Crystal & Symmetry & System & measured & Theory & Remark & Result \\
\hline
NpOI & P4/nmm & - & - & rev-vdW-DF2 & doubtful & electronic DOS in a window of about ±0.4 eV centered on the Fermi energy 1.797 states/eV per atom; spin polarisation of the electronic states near the Fermi level 99.91 % \\
TiNb2Mo & Fm-3m & - & - & DFT (PBEsol) & - & electronic DOS in a window of about ±0.4 eV centered on the Fermi energy 1.349 states/eV per atom \\
HfTiN2 & P-3m1 & - & - & TPSS & - & electronic DOS in a window of about ±0.4 eV centered on the Fermi energy 0.358 states/eV per atom \\
GdAuCu$_4$ & F-43m & neutral V$_\text{Au}$ defect, 24-atom simulation cell & - & PBEsol+U & - & electronic DOS in a window of about ±0.4 eV centered on the Fermi energy 0.456 states/eV per atom; spin polarisation of the electronic states near the Fermi level 0.17 %; total spin magnetic moment of the cell 28.73 Bohr magnetons; largest local spin magnetic moment μ$_{spin}$ 6.915 Bohr magnetons \\
ZrIrIn$_5$ & P4/mmm & Hf$_\text{Zr}$ defect, on 1 of 4 sublattice sites & - & DFT (PBEsol) & - & electronic DOS in a window of about ±0.4 eV centered on the Fermi energy 0.444 states/eV per atom \\
W3CrB4 & P1 & C substituting for B (site 4 of 4), 1 in 16 & - & DFT (r2SCAN) & - & electronic DOS in a window of about ±0.4 eV centered on the Fermi energy 0.416 states/eV per atom \\
InNiSb & F-43m & - & - & r2SCAN+rVV10 & doubtful & electronic DOS in a window of about ±0.4 eV centered on the Fermi energy 0.310 states/eV per atom \\
Li$_2$Cd$_2$Ag & P4/m & - & - & DFT (r2SCAN) & - & electronic DOS in a window of about ±0.4 eV centered on the Fermi energy 0.298 states/eV per atom \\
Pd$_3$NiCu$_2$ & P4/mmm & - & - & DFT (PBEsol) & - & electronic DOS in a window of about ±0.4 eV centered on the Fermi energy 1.044 states/eV per atom; spin polarisation of the electronic states near the Fermi level -36.40 %; largest local spin magnetic moment μ$_{spin}$ 0.879 Bohr magnetons \\
Sn$_2$TiS$_4$TeSe & Cm & - & - & r2SCAN+D3(BJ) & - & electronic DOS in a window of about ±0.4 eV centered on the Fermi energy 0.177 states/eV per atom; shear modulus (VRH average) 18.89 GPa; Young's modulus E in the Hill approximation 46.98 GPa; enthalpy of mixing ΔH$_{mix}$ from the C2/m end members Sn$_2$TiS$_4$Se$_2$ and Sn$_2$TiS$_4$Te$_2$ -5.743 meV per atom; Hill-averaged Poisson ratio 0.243 \\
tetragonal Br1 Cl5 Cs2 Ru1 & I4mm & neutral V$_{\mathrm{Ru}}$ center, supercell of 36 atoms & - & DFT (r2SCAN) & - & electronic DOS in a window of about ±0.4 eV centered on the Fermi energy 0.282 states/eV per atom; spin polarisation of the electronic states near the Fermi level -85.17 %; total spin magnetic moment of the cell 6 Bohr magnetons; largest local spin magnetic moment μ$_{spin}$ 1.547 Bohr magnetons \\
Ti$_4$PdS$_8$ & C2/m & - & - & rev-vdW-DF2 & - & electronic DOS in a window of about ±0.4 eV centered on the Fermi energy 0.380 states/eV per atom \\
NiNbO$_4$ & C2/m & - & - & DFT (PBEsol) & - & electronic DOS in a window of about ±0.4 eV centered on the Fermi energy 0.393 states/eV per atom \\
L12 CoPt$_3$ & - & - & ordered moment = 1.64 μB (L1_2 ordered, for Co, bulk, chemically ordered, polarized neutron scattering) & DFT-LDA & - & electronic DOS in a window of about ±0.4 eV centered on the Fermi energy 1.358 states/eV per atom; spin polarisation of the electronic states near the Fermi level -42.81 %; largest local spin magnetic moment μ$_{spin}$ 1.932 Bohr magnetons \\
BaYMnS$_4$ & P2$_1$/m & - & - & r2SCAN+rVV10 & - & electronic DOS in a window of about ±0.4 eV centered on the Fermi energy 0.233 states/eV per atom; spin polarisation of the electronic states near the Fermi level 99.63 %; largest local spin magnetic moment μ$_{spin}$ 3.409 Bohr magnetons \\
Hf$_3$Ni$_4$As$_4$ & P1 & Sn$_\text{As}$ defect (site 1 of 4), on 1 of 12 sublattice sites & - & DFT (PBEsol) & - & electronic DOS in a window of about ±0.4 eV centered on the Fermi energy 0.387 states/eV per atom \\
Sr$_3$TaGa$_2$O$_9$ & P-3m1 & neutral V$_\text{Sr}$ defect (site 1 of 2), 30-atom simulation cell & - & optB88-vdW & - & electronic DOS in a window of about ±0.4 eV centered on the Fermi energy 0.636 states/eV per atom \\
SrAu$_6$Ga$_4$ & P-6m2 & In$_\text{Ga}$ defect (9-fold site), on 1 of 12 sublattice sites & - & DFT (PBEsol) & - & electronic DOS in a window of about ±0.4 eV centered on the Fermi energy 0.339 states/eV per atom \\
ordered FeGa$_{0.5}$Al$_{0.5}$ & P4/mmm & neutral V$_\text{Al}$ defect, 32-atom simulation cell & - & hybrid DFT (HSE06) & - & electronic DOS in a window of about ±0.4 eV centered on the Fermi energy 0.285 states/eV per atom; spin polarisation of the electronic states near the Fermi level -13.08 %; largest local spin magnetic moment μ$_{spin}$ 2.872 Bohr magnetons \\
L12 TiPt$_3$ & Pm-3m & Pd$_\text{Ti}$ defect, on 1 of 8 sublattice sites & - & LDA (VWN) & doubtful & electronic DOS in a window of about ±0.4 eV centered on the Fermi energy 0.602 states/eV per atom \\
TiV$_2$MoSi$_2$ & Pm & - & - & DFT (PBEsol) & - & electronic DOS in a window of about ±0.4 eV centered on the Fermi energy 0.728 states/eV per atom; shear modulus (VRH average) 56.05 GPa; Young's modulus E in the Hill approximation 152.9 GPa; Hill-averaged Poisson ratio 0.364; longitudinal acoustic velocity (polycrystalline average) 6.553 km s⁻¹; transverse acoustic velocity v$_T$ in polycrystalline form 3.026 km s⁻¹ \\
LaYGaAl & F-43m & neutral La-on-Y antisite, 32-atom cell & - & DFT-LDA & - & electronic DOS in a window of about ±0.4 eV centered on the Fermi energy 0.577 states/eV per atom \\
RuSn$_2$ & I4/mcm & Au$_\text{Ru}$ defect, on 1 of 8 sublattice sites & - & r2SCAN+rVV10 & - & electronic DOS in a window of about ±0.4 eV centered on the Fermi energy 0.498 states/eV per atom \\
WGe$_2$ & I4/mmm & Pd$_\text{W}$ defect, on 1 of 9 sublattice sites & - & SCAN+rVV10 & - & electronic DOS in a window of about ±0.4 eV centered on the Fermi energy 0.254 states/eV per atom \\
Rh8Pt3 & C2/m & Au substituting for Rh (site 1 of 4), 1 in 24 & - & DFT (r2SCAN) & - & electronic DOS in a window of about ±0.4 eV centered on the Fermi energy 1.469 states/eV per atom \\
PdPtCuAl & Fmmm & - & - & WC & - & electronic DOS in a window of about ±0.4 eV centered on the Fermi energy 0.263 states/eV per atom \\
LaPdZn & P31m & Hf$_\text{La}$ defect, on 1 of 9 sublattice sites & - & hybrid DFT (HSE06) & - & electronic DOS in a window of about ±0.4 eV centered on the Fermi energy 0.574 states/eV per atom \\
Sc$_5$Te$_8$ & C2/m & - & - & DFT (PBEsol) & - & electronic DOS in a window of about ±0.4 eV centered on the Fermi energy 0.270 states/eV per atom \\
Cu6Hf2ZrAs6 & P-31m & - & - & hybrid DFT (HSE06) & - & electronic DOS in a window of about ±0.4 eV centered on the Fermi energy 0.115 states/eV per atom \\
TaFeB$_4$ & P6/mmm & neutral V$_\text{Ta}$ defect, 24-atom simulation cell & - & DFT (PBEsol) & - & electronic DOS in a window of about ±0.4 eV centered on the Fermi energy 0.521 states/eV per atom \\
Co$_3$NiSi$_8$ & C2/m & neutral Co$_\text{Si}$ defect (site 4 of 4), 36-atom simulation cell & - & DFT (PBEsol) & - & electronic DOS in a window of about ±0.4 eV centered on the Fermi energy 0.355 states/eV per atom; spin polarisation of the electronic states near the Fermi level -3.47 % \\
TiNb$_4$C$_4$ & I4/m & O$_\text{C}$ defect, on 1 of 16 sublattice sites & - & DFT (PBEsol) & - & electronic DOS in a window of about ±0.4 eV centered on the Fermi energy 0.443 states/eV per atom \\